Computed values

Task: estimate the PBE result for ScCuGe in P-62m, no. 189.
Answer: cell volume per atom 16 Å³ per atom

Q: What does r²SCAN give for MgAu2Ga2Sn in P42/nnm, no. 134?
A: The cell volume per atom is 21 Å³ per atom.